Relaxed structures from a DFT study of P on Se's site in Ge4SeS3 (P-1)

They can include metastable forms and reference structures, such as a clean host or a free molecule. Learned potentials proposed many of the starting structures, and made any amorphous part.

A periodic cell (Ge32PS24Se7, charge +1), relaxed in r2SCAN+rVV10:
64
Lattice="2.3529 -11.3034 -0.0003 -11.5463 -0.0593 -0.0006 -3.515 2.8268 -10.6645" pbc="T T T"
Ge -1.204 -7.25 -9.64
Ge -2.132 -2.275 -9.452
Ge -6.707 -7.472 -9.414
Ge -10.356 -4.582 -9.369
Ge -7.97 -1.806 -9.44
Ge -4.579 -4.71 -9.325
Ge -5.605 0.991 -9.288
Ge -11.544 1.096 -9.266
S -3.443 -7.876 -9.108
S -9.043 -7.847 -9.102
S -6.946 -5.078 -9.058
S -12.838 -4.803 -9.062
S -4.503 -2.308 -9.095
S -10.348 -2.187 -9.084
S -8.02 0.597 -9.063
S -13.882 1.359 -8.618
P -11.892 -8.181 -7.453
S -9.883 -5.059 -7.034
S -4.052 -5.014 -6.961
S -10.879 0.636 -6.97
Se -6.212 -7.845 -6.917
Se -7.467 -2.22 -6.949
Se -1.731 -2.035 -6.906
S -5.266 0.593 -6.897
Ge -9.613 -7.474 -6.777
Ge -3.734 -7.418 -6.731
Ge -7.482 -4.741 -6.694
Ge -10.738 -1.774 -6.703
Ge -4.961 -1.835 -6.696
Ge -8.489 0.935 -6.685
Ge -1.692 -4.58 -6.628
Ge -3.095 1.228 -6.061
Ge -4.245 -9.551 -3.986
Ge -9.887 -9.543 -4.005
Ge -7.689 -6.805 -3.984
Ge -11.079 -3.872 -3.968
Ge -5.32 -3.887 -3.97
Ge -8.852 -1.16 -3.968
Ge -3.109 -1.102 -3.956
Ge -1.998 -6.661 -3.933
Se -10.992 -6.413 -3.793
Se -12.147 -0.757 -3.776
S -7.532 -9.21 -3.674
S -1.845 -9.102 -3.731
Se -5.172 -6.415 -3.733
S -8.7 -3.559 -3.685
S -2.933 -3.502 -3.682
Se -6.363 -0.76 -3.702
S -4.614 -9.197 -1.619
S 1.103 -9.123 -1.628
S -8.105 -6.379 -1.609
S -2.313 -6.317 -1.565
S -5.775 -3.547 -1.605
S -0.013 -3.47 -1.596
S -9.284 -0.727 -1.593
S -3.487 -0.653 -1.6
Ge -7.014 -9.609 -1.311
Ge -1.286 -9.549 -1.339
Ge -10.475 -6.771 -1.342
Ge -8.188 -3.937 -1.317
Ge -2.399 -3.889 -1.307
Ge -11.657 -1.113 -1.296
Ge -4.701 -6.781 -1.236
Ge -5.852 -1.135 -1.216

A periodic cell (Ge32PS24Se7, atomic moments summing to 0.7 μB), relaxed in r2SCAN+rVV10:
64
Lattice="2.3529 -11.3034 -0.0003 -11.5463 -0.0593 -0.0006 -3.515 2.8268 -10.6645" pbc="T T T"
Ge -6.849 -7.458 -9.376
Ge -1.031 -7.428 -9.364
Ge -10.268 -4.639 -9.388
Ge -8.014 -1.807 -9.43
Ge -2.219 -1.75 -9.368
Ge -5.678 0.995 -9.383
Ge -4.502 -4.641 -9.347
Ge -11.472 1.029 -9.326
S -3.394 -7.883 -9.123
S -12.659 -5.073 -9.134
S -10.391 -2.219 -9.091
S -8.067 0.613 -9.082
S -9.204 -7.875 -8.995
S -6.889 -5.047 -9.032
S -4.595 -2.227 -9.047
S -13.841 0.604 -9.007
P -0.61 -7.757 -7.041
S -3.899 -5.099 -6.999
S -9.802 -5.007 -7.021
S -10.909 0.602 -6.994
S -5.194 0.637 -7.028
Se -6.262 -7.831 -6.918
Se -7.516 -2.166 -6.928
Se -1.712 -2.174 -6.902
Ge -3.7 -7.485 -6.765
Ge -1.529 -4.74 -6.767
Ge -7.43 -4.691 -6.671
Ge -10.763 -1.803 -6.707
Ge -5.009 -1.756 -6.684
Ge -8.53 0.961 -6.708
Ge -2.836 1.155 -6.65
Ge -9.791 -7.416 -6.625
Ge -9.941 -9.538 -4.001
Ge -4.176 -9.518 -3.991
Ge -7.723 -6.759 -3.954
Ge -1.958 -6.714 -3.964
Ge -11.105 -3.864 -3.958
Ge -5.316 -3.864 -3.955
Ge -8.87 -1.122 -3.976
Ge -3.097 -1.093 -3.973
Se -10.984 -6.398 -3.756
S -1.806 -9.122 -3.685
Se -5.204 -6.386 -3.734
S -8.726 -3.519 -3.658
S -2.942 -3.498 -3.651
Se -12.141 -0.748 -3.721
Se -6.363 -0.731 -3.737
S -7.58 -9.155 -3.634
S -4.659 -9.168 -1.617
S 1.097 -9.123 -1.636
S -8.123 -6.345 -1.581
S -2.323 -6.316 -1.586
S -5.802 -3.521 -1.59
S -0.026 -3.478 -1.579
S -9.258 -0.692 -1.592
S -3.492 -0.651 -1.592
Ge -7.034 -9.594 -1.286
Ge -1.269 -9.535 -1.324
Ge 1.047 -6.717 -1.257
Ge -8.201 -3.919 -1.288
Ge -2.42 -3.889 -1.296
Ge -4.704 -6.751 -1.249
Ge -11.622 -1.11 -1.225
Ge -5.857 -1.099 -1.229

A periodic cell (Ge32PS24Se7, charge -1), relaxed in r2SCAN+rVV10 with forces of up to 0.10 eV/Å left:
64
Lattice="2.3529 -11.3034 -0.0003 -11.5463 -0.0593 -0.0006 -3.515 2.8268 -10.6645" pbc="T T T"
Ge -8.022 -1.789 -9.45
Ge -6.86 -7.442 -9.407
Ge -10.279 -4.657 -9.379
Ge -4.573 -4.574 -9.442
Ge -2.244 -1.752 -9.396
Ge -11.475 1.009 -9.353
Ge -5.683 1.029 -9.372
Ge -1.022 -7.458 -9.257
S -3.421 -7.845 -9.098
S -12.675 -5.088 -9.093
S -6.945 -5.023 -9.056
S -10.397 -2.23 -9.094
S -4.622 -2.168 -9.06
S -8.081 0.63 -9.082
S -9.226 -7.882 -9.046
S -13.848 0.593 -9.029
S -3.984 -5.03 -7.059
S -9.801 -5.024 -7.01
S -10.919 0.589 -7.002
S -5.188 0.654 -7.003
Se -6.339 -7.814 -6.919
P -0.555 -7.806 -6.887
Se -7.524 -2.153 -6.938
Se -1.731 -2.156 -6.909
Ge -3.84 -7.418 -6.776
Ge -1.621 -4.675 -6.766
Ge -9.711 -7.445 -6.656
Ge -7.432 -4.676 -6.681
Ge -10.764 -1.818 -6.717
Ge -5.017 -1.74 -6.687
Ge -8.544 0.964 -6.706
Ge -2.813 1.086 -6.636
Ge -1.632 -6.96 -4.72
Ge -9.887 -9.562 -3.984
Ge -4.112 -9.522 -3.998
Ge -7.637 -6.764 -3.982
Ge -11.093 -3.902 -3.957
Ge -5.285 -3.887 -3.947
Ge -8.874 -1.115 -3.948
Ge -3.098 -1.123 -3.95
S -1.718 -9.264 -3.796
Se -10.846 -6.419 -3.811
S -7.517 -9.174 -3.666
Se -5.128 -6.392 -3.713
S -8.717 -3.51 -3.668
Se -12.129 -0.779 -3.723
Se -6.365 -0.748 -3.746
S -2.93 -3.519 -3.638
S -4.566 -9.187 -1.616
S 1.148 -9.137 -1.636
S -8.091 -6.341 -1.598
S -2.273 -6.331 -1.627
S -5.799 -3.516 -1.584
S 0.007 -3.525 -1.588
S -9.246 -0.696 -1.577
S -3.499 -0.641 -1.582
Ge -1.256 -9.494 -1.414
Ge -6.966 -9.572 -1.304
Ge -10.487 -6.784 -1.303
Ge -2.394 -3.998 -1.276
Ge -8.193 -3.93 -1.307
Ge -4.567 -6.749 -1.224
Ge -11.621 -1.157 -1.22
Ge -5.86 -1.091 -1.245

A periodic cell (Ge72PS54Se17, atomic moments summing to 0.7 μB), relaxed in r2SCAN+rVV10:
144
Lattice="6.8548 8.5378 -10.6638 6.9353 8.5062 10.6651 10.3842 -8.4173 -10.6642" pbc="T T T"
P 17.8 0.844 -17.694
Ge 14.681 1.114 -17.428
Ge 14.251 -0.906 -14.649
Ge 16.468 1.874 -14.625
Ge 13.087 4.743 -14.634
Ge 18.855 4.776 -14.642
Se 14.393 -3.43 -14.395
Se 13.215 2.218 -14.404
Se 18.979 2.244 -14.414
S 16.618 -0.53 -14.339
S 15.452 5.107 -14.323
S 21.221 5.139 -14.321
S 11.472 -3.407 -12.256
S 13.76 -0.587 -12.286
S 16.076 2.273 -12.255
S 12.593 5.059 -12.267
S 18.366 5.095 -12.279
S 10.304 2.239 -12.243
Ge 11.374 -0.987 -11.971
Ge 10.204 4.661 -11.959
Ge 15.979 4.694 -11.971
Ge 13.703 1.831 -11.921
Ge 12.539 7.477 -11.898
Ge 18.31 7.511 -11.906
Ge 10.514 -7.365 -9.35
Ge 12.833 -4.516 -9.385
Ge 9.325 -1.703 -9.408
Ge 15.09 -1.651 -9.43
Ge 11.639 1.131 -9.366
Ge 17.404 1.164 -9.372
Ge 8.141 3.981 -9.394
Ge 13.899 4.001 -9.421
Ge 19.678 4.012 -9.427
Ge 16.233 6.815 -9.367
Ge 22.014 6.816 -9.377
Ge 10.454 6.793 -9.339
S 10.447 -4.942 -9.118
S 12.721 -2.091 -9.112
S 9.254 0.716 -9.063
S 15.022 0.766 -9.072
S 11.532 3.552 -9.08
S 17.306 3.58 -9.093
S 13.845 6.417 -9.055
S 19.623 6.428 -9.083
S 16.151 9.232 -9.073
S 21.932 9.242 -9.127
S 8.084 6.385 -9.012
S 10.362 9.198 -9.043
S 7.648 -5.032 -7.012
S 6.398 0.678 -7.008
S 12.163 0.714 -7.012
S 5.183 6.365 -7.027
S 10.991 6.367 -6.992
S 16.763 6.398 -7.016
Se 9.825 -2.132 -6.936
Se 8.626 3.57 -6.92
Se 14.396 3.609 -6.937
Se 13.225 9.258 -6.918
Se 19.063 9.269 -6.937
Ge 10.012 -4.698 -6.751
Ge 6.545 -1.724 -6.713
Ge 12.314 -1.699 -6.739
Ge 8.772 1.041 -6.699
Ge 14.528 1.083 -6.705
Ge 5.365 3.967 -6.721
Ge 11.134 3.964 -6.711
Ge 16.906 3.997 -6.724
Ge 13.354 6.733 -6.688
Ge 19.139 6.754 -6.711
Ge 7.538 6.875 -6.656
Ge 9.782 9.629 -6.675
Ge 15.732 9.64 -6.707
Ge 14.228 -0.993 -3.952
Ge 5.052 1.859 -3.959
Ge 10.817 1.883 -3.969
Ge 16.6 1.917 -3.986
Ge 7.27 4.633 -3.958
Ge 13.04 4.66 -3.953
Ge 9.642 7.538 -3.994
Ge 15.41 7.574 -3.97
Ge 11.857 10.313 -3.957
Ge 14.24 13.223 -3.959
Ge 8.454 -1.027 -3.944
Ge 18.822 4.679 -3.949
Ge 17.638 10.336 -3.947
Se 5.19 -0.666 -3.722
Se 10.961 -0.642 -3.728
Se 16.732 -0.604 -3.703
S 13.181 2.256 -3.665
Se 9.779 5.014 -3.734
Se 15.549 5.05 -3.74
S 12.006 7.907 -3.666
S 17.778 7.933 -3.66
Se 14.372 10.7 -3.72
S 16.609 13.582 -3.654
S 7.415 2.224 -3.645
S 18.961 2.28 -3.629
S 2.287 -0.652 -1.575
S 8.055 -0.614 -1.575
S 13.822 -0.577 -1.59
S 4.551 2.177 -1.591
S 10.333 2.211 -1.604
S 16.088 2.25 -1.637
S 6.866 5.048 -1.58
S 12.638 5.069 -1.584
S 9.148 7.864 -1.614
S 14.919 7.888 -1.603
S 11.455 10.715 -1.576
S 13.748 13.549 -1.59
Ge 2.167 1.757 -1.268
Ge 7.947 1.805 -1.291
Ge 13.713 1.844 -1.314
Ge 16.036 4.657 -1.257
Ge 6.766 7.465 -1.315
Ge 12.533 7.49 -1.311
Ge 9.089 10.274 -1.254
Ge 11.361 13.137 -1.298
Ge 4.497 4.598 -1.243
Ge 10.269 4.627 -1.249
Ge 14.869 10.306 -1.234
Ge 13.714 15.969 -1.209
Ge 10.477 6.782 1.246
Ge 5.858 1.1 1.272
Ge 11.668 1.125 1.259
Ge 8.198 3.922 1.306
Ge 14 3.933 1.304
Ge 12.805 9.604 1.305
S 5.811 3.522 1.613
S 11.617 3.542 1.614
S 8.105 6.344 1.579
S 13.891 6.348 1.59
S 10.415 9.198 1.601
S 12.701 12.026 1.587
S 2.917 3.511 3.633
S 7.553 9.164 3.647
S 8.736 3.51 3.657
Se 5.19 6.369 3.722
Se 10.971 6.392 3.729
Se 9.791 12.047 3.722
Ge 7.696 6.757 3.942
Ge 5.282 3.837 3.972
Ge 11.102 3.868 3.975
Ge 9.923 9.525 3.961
Ge 9.617 7.448 6.715

A periodic cell (Ge72PS54Se17, charge -1), relaxed in r2SCAN+rVV10:
144
Lattice="6.8548 8.5378 -10.6638 6.9353 8.5062 10.6651 10.3842 -8.4173 -10.6642" pbc="T T T"
Ge 17.381 1.173 -19.899
Ge 14.557 1.17 -17.415
Ge 16.773 1.621 -15.409
Ge 14.284 -0.914 -14.647
Ge 13.105 4.726 -14.617
Ge 18.859 4.765 -14.628
Se 13.26 2.214 -14.383
S 15.457 5.099 -14.312
S 21.235 5.154 -14.331
S 13.821 -0.603 -12.271
S 16.103 2.258 -12.296
S 18.382 5.052 -12.258
S 11.491 -3.422 -12.249
S 10.321 2.233 -12.246
S 12.592 5.056 -12.245
Ge 11.433 -0.99 -11.974
Ge 10.21 4.649 -11.96
Ge 13.823 1.84 -11.888
Ge 15.98 4.579 -11.938
Ge 12.534 7.469 -11.901
Ge 18.31 7.464 -11.911
Ge 12.826 -4.518 -9.351
Ge 9.32 -1.686 -9.417
Ge 15.085 -1.644 -9.429
Ge 11.656 1.137 -9.374
Ge 17.377 1.203 -9.422
Ge 8.14 3.996 -9.402
Ge 13.907 4.001 -9.438
Ge 19.676 4.033 -9.431
Ge 16.237 6.82 -9.377
Ge 22.018 6.847 -9.355
Ge 10.448 6.805 -9.349
S 10.433 -4.936 -9.07
S 12.711 -2.088 -9.083
S 9.261 0.722 -9.075
S 15.007 0.772 -9.072
S 11.533 3.558 -9.079
S 17.298 3.612 -9.077
S 13.85 6.419 -9.076
S 19.622 6.448 -9.082
S 16.14 9.248 -9.078
S 21.918 9.275 -9.079
S 8.074 6.404 -9.035
S 10.336 9.213 -9.041
S 7.568 -4.97 -7.023
S 6.389 0.695 -7.009
S 12.165 0.716 -7.001
S 5.183 6.359 -7.002
S 10.99 6.367 -6.994
S 16.758 6.4 -7.005
Se 9.802 -2.091 -6.92
Se 8.626 3.56 -6.927
Se 14.39 3.607 -6.94
P 7.475 9.195 -6.877
Se 13.229 9.259 -6.931
Se 18.993 9.285 -6.917
Ge 9.937 -4.614 -6.741
Ge 6.522 -1.704 -6.706
Ge 12.314 -1.686 -6.709
Ge 8.768 1.042 -6.707
Ge 14.536 1.082 -6.698
Ge 5.347 3.965 -6.708
Ge 11.129 3.964 -6.709
Ge 16.895 3.997 -6.704
Ge 13.361 6.732 -6.706
Ge 19.13 6.749 -6.707
Ge 9.863 9.623 -6.654
Ge 15.726 9.651 -6.71
Ge 7.561 6.777 -6.65
Ge 14.241 -0.989 -3.953
Ge 5.054 1.853 -3.951
Ge 10.819 1.876 -3.955
Ge 16.599 1.919 -3.963
Ge 7.27 4.623 -3.969
Ge 13.056 4.655 -3.962
Ge 9.651 7.541 -3.982
Ge 15.446 7.584 -3.96
Ge 11.875 10.325 -3.976
Ge 17.702 10.347 -3.953
Ge 8.453 -1.058 -3.946
Ge 18.828 4.671 -3.949
Ge 14.25 13.224 -3.949
S 6.289 7.749 -3.789
Se 8.719 10.664 -3.812
Se 5.196 -0.675 -3.729
Se 10.967 -0.651 -3.727
S 7.422 2.209 -3.654
S 13.192 2.252 -3.666
S 18.969 2.273 -3.655
Se 4.006 4.966 -3.739
Se 9.785 5.012 -3.741
Se 15.565 5.049 -3.739
S 12.019 7.914 -3.675
S 17.818 7.933 -3.658
Se 14.402 10.7 -3.731
S 16.621 13.587 -3.656
S 2.284 -0.655 -1.576
S 8.053 -0.625 -1.577
S 13.829 -0.59 -1.585
S 4.555 2.17 -1.583
S 10.328 2.199 -1.589
S 16.101 2.236 -1.601
S 6.866 5.045 -1.594
S 12.643 5.067 -1.594
S 9.14 7.863 -1.618
S 14.932 7.89 -1.595
S 11.454 10.721 -1.592
S 13.753 13.542 -1.582
Ge 6.74 7.501 -1.403
Ge 2.166 1.766 -1.285
Ge 7.931 1.793 -1.301
Ge 13.717 1.832 -1.309
Ge 10.264 4.617 -1.256
Ge 16.047 4.649 -1.253
Ge 12.538 7.494 -1.32
Ge 9.05 10.275 -1.3
Ge 11.359 13.136 -1.307
Ge 4.5 4.594 -1.25
Ge 14.882 10.312 -1.25
Ge 13.697 15.961 -1.225
Ge 11.654 1.14 1.245
Ge 10.466 6.801 1.237
Ge 5.849 1.113 1.258
Ge 8.193 3.941 1.299
Ge 13.975 3.969 1.282
Ge 12.804 9.63 1.295
S 5.806 3.532 1.597
S 11.592 3.558 1.59
S 8.091 6.366 1.578
S 13.876 6.388 1.588
S 10.413 9.217 1.577
S 12.697 12.051 1.59
S 7.544 9.175 3.628
S 2.928 3.508 3.666
S 8.721 3.52 3.659
Se 5.178 6.378 3.726
Se 10.95 6.409 3.727
Se 9.776 12.058 3.724
Ge 7.685 6.78 3.945
Ge 9.909 9.529 3.944
Ge 5.299 3.845 3.966
Ge 11.09 3.881 3.962
Ge 9.625 7.449 6.719
Se 6.362 7.812 6.937

A periodic cell (Ge72PS54Se17, charge +1), relaxed in r2SCAN+rVV10:
144
Lattice="6.8548 8.5378 -10.6638 6.9353 8.5062 10.6651 10.3842 -8.4173 -10.6642" pbc="T T T"
S 15.46 -2.039 -17.556
Ge 14.612 1.225 -17.44
Ge 14.143 -0.894 -14.648
Ge 16.444 1.979 -14.62
Ge 13.092 4.771 -14.625
Ge 18.854 4.804 -14.64
Se 18.975 2.256 -14.464
Se 14.374 -3.407 -14.382
S 16.561 -0.479 -14.411
Se 13.236 2.242 -14.405
S 15.464 5.116 -14.321
S 21.221 5.165 -14.325
S 11.466 -3.384 -12.25
S 13.768 -0.568 -12.275
S 10.336 2.268 -12.253
S 12.591 5.089 -12.257
S 18.371 5.093 -12.265
S 16.084 2.271 -12.248
Ge 11.371 -0.963 -11.963
Ge 10.205 4.705 -11.974
Ge 15.984 4.704 -11.953
Ge 13.699 1.85 -11.915
Ge 12.54 7.504 -11.901
Ge 18.315 7.517 -11.902
Ge 10.385 -7.219 -9.629
Ge 12.798 -4.496 -9.377
Ge 9.301 -1.636 -9.411
Ge 15.074 -1.634 -9.409
Ge 17.392 1.189 -9.364
Ge 13.89 4.031 -9.416
Ge 19.669 4.041 -9.428
Ge 7.969 4.105 -9.377
Ge 16.249 6.843 -9.356
Ge 11.653 1.158 -9.335
Ge 10.457 6.884 -9.306
Ge 22.024 6.877 -9.312
S 10.39 -4.858 -9.095
S 12.702 -2.074 -9.082
S 15.009 0.783 -9.064
S 11.512 3.577 -9.072
S 17.292 3.61 -9.084
S 13.853 6.449 -9.061
S 19.633 6.458 -9.07
S 10.535 9.255 -9.112
S 16.174 9.263 -9.053
S 21.86 9.314 -9.13
S 9.255 0.774 -9.048
S 8.108 6.967 -8.713
P 7.688 8.737 -7.509
S 7.546 -4.913 -7.018
S 6.363 0.729 -6.997
S 12.16 0.729 -6.983
Se 8.582 3.667 -6.968
S 11.028 6.417 -6.972
S 16.761 6.433 -7.002
Se 9.793 -2.077 -6.92
Se 15.541 -2.047 -6.934
Se 14.367 3.632 -6.927
Se 20.129 3.641 -6.931
Se 13.28 9.285 -6.891
Se 19.051 9.309 -6.913
Ge 9.948 9.534 -6.789
Ge 9.919 -4.602 -6.744
Ge 6.524 -1.682 -6.704
Ge 12.306 -1.68 -6.711
Ge 8.726 1.128 -6.693
Ge 14.528 1.106 -6.692
Ge 11.11 4.01 -6.717
Ge 16.875 4.027 -6.714
Ge 13.4 6.745 -6.685
Ge 19.142 6.772 -6.693
Ge 15.769 9.675 -6.686
Ge 5.294 3.976 -6.635
Ge 7.232 6.922 -5.945
Ge 14.212 -0.963 -3.96
Ge 5.042 1.879 -3.956
Ge 10.822 1.909 -3.962
Ge 16.587 1.962 -3.989
Ge 9.668 7.548 -3.951
Ge 17.656 10.359 -3.963
Ge 8.471 -1.016 -3.947
Ge 7.286 4.611 -3.912
Ge 13.037 4.696 -3.945
Ge 18.802 4.702 -3.949
Ge 15.394 7.642 -3.928
Ge 11.866 10.349 -3.935
Ge 14.235 13.268 -3.926
Se 16.727 -0.56 -3.777
Se 5.182 -0.641 -3.718
Se 10.972 -0.622 -3.725
S 7.424 2.218 -3.662
S 13.19 2.288 -3.668
S 18.954 2.303 -3.667
Se 9.786 5.022 -3.726
Se 15.537 5.113 -3.723
S 17.774 7.958 -3.655
S 16.604 13.624 -3.663
S 12.023 7.938 -3.642
Se 14.366 10.757 -3.636
S 2.242 -0.61 -1.577
S 8.059 -0.608 -1.58
S 13.831 -0.561 -1.589
S 4.561 2.203 -1.592
S 10.343 2.219 -1.589
S 16.081 2.291 -1.612
S 6.868 5.056 -1.567
S 12.638 5.109 -1.575
S 9.14 7.875 -1.601
S 11.433 10.762 -1.58
S 13.725 13.622 -1.559
S 14.92 7.972 -1.537
Ge 2.162 1.809 -1.31
Ge 7.959 1.811 -1.293
Ge 13.695 1.868 -1.312
Ge 6.78 7.456 -1.312
Ge 12.523 7.531 -1.274
Ge 9.056 10.312 -1.291
Ge 11.333 13.19 -1.301
Ge 4.479 4.608 -1.227
Ge 10.269 4.634 -1.227
Ge 16.022 4.707 -1.243
Ge 14.928 10.38 -1.176
Ge 6.03 1.134 1.278
Ge 11.681 1.164 1.254
Ge 8.215 3.952 1.331
Ge 13.955 4.012 1.289
Ge 10.471 6.798 1.261
Ge 12.776 9.619 1.316
S 5.835 3.539 1.605
S 11.582 3.581 1.6
S 8.094 6.371 1.592
S 13.857 6.437 1.59
S 10.404 9.216 1.593
S 12.642 12.071 1.618
S 2.89 3.439 3.626
S 7.534 9.178 3.647
S 8.733 3.539 3.689
Se 10.951 6.426 3.747
Ge 5.27 3.831 3.963
Ge 11.102 3.902 3.977
Ge 7.67 6.772 3.956
Ge 9.902 9.532 3.964
Ge 9.606 7.489 6.722
Ge 6.789 7.509 9.376

A periodic cell (Ge32PS24Se7, charge -1), relaxed in r2SCAN+rVV10:
64
Lattice="2.3529 -11.3034 -0.0003 -11.5463 -0.0593 -0.0006 -3.515 2.8268 -10.6645" pbc="T T T"
Ge -6.865 -7.458 -9.383
Ge -10.278 -4.629 -9.376
Ge -8.03 -1.783 -9.43
Ge -2.235 -1.736 -9.389
Ge -11.509 1.046 -9.363
Ge -5.706 1.029 -9.365
Ge -0.989 -7.468 -9.269
Ge -4.487 -4.641 -9.346
S -9.244 -7.853 -9.059
S -3.428 -7.865 -9.115
S -12.65 -5.062 -9.108
S -6.886 -5.034 -9.061
S -10.401 -2.203 -9.094
S -4.606 -2.216 -9.071
S -13.881 0.616 -9.055
S -8.106 0.631 -9.086
S -3.916 -5.072 -7.005
S -9.789 -5.013 -7.018
S -10.956 0.625 -7.011
S -5.203 0.653 -7.011
Se -6.327 -7.812 -6.916
P -0.651 -7.728 -6.904
Se -7.509 -2.156 -6.938
Se -1.729 -2.138 -6.923
Ge -3.758 -7.481 -6.757
Ge -1.536 -4.701 -6.752
Ge -9.804 -7.44 -6.663
Ge -7.418 -4.686 -6.704
Ge -10.786 -1.773 -6.717
Ge -5.002 -1.738 -6.708
Ge -8.581 0.979 -6.71
Ge -2.836 1.177 -6.658
Ge -1.847 -6.804 -4.135
Ge -9.92 -9.549 -3.997
Ge -4.143 -9.521 -3.981
Ge -7.692 -6.767 -3.991
Ge -11.098 -3.88 -3.971
Ge -5.304 -3.871 -3.974
Ge -8.879 -1.107 -3.961
Ge -3.091 -1.095 -3.979
Se -10.921 -6.409 -3.761
S -7.55 -9.164 -3.666
S -1.761 -9.185 -3.684
Se -5.177 -6.389 -3.745
S -8.725 -3.507 -3.671
S -2.937 -3.501 -3.664
Se -12.135 -0.763 -3.719
Se -6.368 -0.741 -3.738
S -2.282 -6.337 -1.676
S -4.614 -9.174 -1.613
S 1.142 -9.137 -1.627
S -8.09 -6.339 -1.599
S -5.796 -3.525 -1.606
S -0.011 -3.501 -1.602
S -9.254 -0.679 -1.58
S -3.484 -0.667 -1.592
Ge -7.014 -9.562 -1.29
Ge -1.236 -9.544 -1.314
Ge -10.464 -6.787 -1.255
Ge -4.634 -6.755 -1.269
Ge -8.191 -3.925 -1.309
Ge -2.396 -3.942 -1.317
Ge -11.62 -1.129 -1.199
Ge -5.851 -1.105 -1.24

A periodic cell (Ge32PS24Se7, charge +1), relaxed in r2SCAN+rVV10 with forces of up to 0.12 eV/Å left:
64
Lattice="2.3529 -11.3034 -0.0003 -11.5463 -0.0593 -0.0006 -3.515 2.8268 -10.6645" pbc="T T T"
Ge -1.107 -7.676 -9.557
Ge -2.359 -1.687 -9.552
Ge -6.831 -7.462 -9.378
Ge -4.459 -4.626 -9.366
Ge -8.051 -1.824 -9.398
Ge -5.687 0.925 -9.36
Ge -11.443 1.079 -9.399
Ge -10.12 -4.668 -9.277
S -3.465 -7.952 -9.151
S -13.875 0.703 -9.157
S -9.233 -7.824 -9.065
S -10.441 -2.258 -9.071
S -4.697 -2.203 -9.118
S -8.058 0.584 -9.053
S -6.816 -5.041 -9.038
S -12.46 -5.314 -8.715
P -0.716 -6.89 -7.284
S -3.971 -5.089 -6.957
Se -1.883 -1.857 -6.965
S -10.918 0.641 -7.036
S -5.059 0.554 -6.991
Se -6.298 -7.829 -6.917
S -9.613 -5.001 -6.946
Se -7.542 -2.191 -6.909
Ge -3.694 -7.501 -6.77
Ge -2.673 0.726 -6.773
Ge -9.884 -7.356 -6.727
Ge -5.038 -1.836 -6.715
Ge -10.86 -1.738 -6.723
Ge -8.551 0.97 -6.686
Ge -7.261 -4.701 -6.648
Ge -1.788 -4.546 -6.257
Ge -9.913 -9.523 -3.978
Ge -4.161 -9.523 -3.998
Ge -7.69 -6.81 -3.962
Ge -5.361 -3.89 -3.965
Ge -8.872 -1.149 -3.977
Ge -3.119 -1.06 -3.971
Ge -1.966 -6.71 -3.916
Ge -11.058 -3.873 -3.939
Se -10.988 -6.4 -3.765
Se -12.154 -0.76 -3.757
Se -6.37 -0.746 -3.756
S -7.531 -9.202 -3.662
S -1.775 -9.098 -3.734
Se -5.187 -6.407 -3.73
S -2.958 -3.472 -3.698
S -8.694 -3.553 -3.638
S -4.599 -9.195 -1.629
S 1.133 -9.134 -1.608
S -8.107 -6.392 -1.578
S -2.306 -6.315 -1.57
S -5.789 -3.533 -1.592
S -0.032 -3.486 -1.565
S -9.281 -0.711 -1.606
S -3.505 -0.64 -1.632
Ge -1.269 -9.521 -1.364
Ge -6.994 -9.59 -1.302
Ge -10.475 -6.794 -1.29
Ge -8.171 -3.963 -1.283
Ge -2.425 -3.896 -1.301
Ge -11.651 -1.115 -1.291
Ge -5.88 -1.102 -1.262
Ge -4.705 -6.786 -1.241

A periodic cell (Ge32PS24Se7, charge +1), relaxed in r2SCAN+rVV10:
64
Lattice="2.3529 -11.3034 -0.0003 -11.5463 -0.0593 -0.0006 -3.515 2.8268 -10.6645" pbc="T T T"
Ge -12.466 -7.304 -9.783
Ge -10.313 -4.532 -9.472
Ge -6.849 -7.411 -9.447
Ge -13.754 -1.853 -9.431
Ge -7.972 -1.752 -9.417
Ge -11.465 0.968 -9.41
Ge -4.509 -4.702 -9.327
Ge -5.518 0.906 -9.26
S -9.24 -7.879 -9.201
S -12.699 -4.977 -9.182
S -6.945 -5.002 -9.116
S -4.591 -2.284 -9.1
S -10.364 -2.151 -9.107
S -13.848 0.573 -9.106
S -7.968 0.666 -9.065
S -2.881 -7.953 -8.549
P -1.105 -7.894 -7.208
S -9.869 -5.061 -7.11
S -10.918 0.617 -7.053
Ge -10.146 -7.433 -7.047
S -5.1 0.467 -6.954
Se -6.517 -7.79 -6.938
S -4.013 -4.98 -6.935
Se -7.504 -2.192 -6.937
Se -1.73 -2.156 -6.945
Ge -7.468 -4.724 -6.745
Ge -1.591 -4.722 -6.747
Ge -4.952 -1.928 -6.706
Ge -10.778 -1.782 -6.729
Ge -8.562 0.992 -6.718
Ge -2.799 1.097 -6.746
Ge -4.169 -7.244 -6.105
Ge -9.876 -9.552 -4.004
Ge -4.101 -9.548 -3.958
Ge -7.74 -6.775 -3.993
Ge -1.9 -6.75 -3.963
Ge -11.09 -3.884 -4.006
Ge -5.29 -3.826 -3.984
Ge -8.839 -1.114 -4.019
Ge -3.057 -1.104 -3.974
Se -10.947 -6.426 -3.82
Se -12.094 -0.768 -3.783
Se -6.323 -0.747 -3.752
S -7.499 -9.18 -3.704
S -1.722 -9.159 -3.713
Se -5.215 -6.367 -3.73
S -8.711 -3.52 -3.715
S -2.915 -3.507 -3.655
S -4.536 -9.207 -1.585
S 1.166 -9.138 -1.602
S -8.091 -6.327 -1.638
S -2.25 -6.341 -1.579
S -5.781 -3.525 -1.624
S 0.005 -3.492 -1.63
S -9.222 -0.688 -1.642
S -3.438 -0.659 -1.593
Ge -6.957 -9.583 -1.376
Ge -1.24 -9.552 -1.366
Ge -8.188 -3.896 -1.355
Ge -10.471 -6.762 -1.301
Ge -2.38 -3.897 -1.305
Ge -11.593 -1.135 -1.299
Ge -5.814 -1.113 -1.253
Ge -4.579 -6.807 -1.164
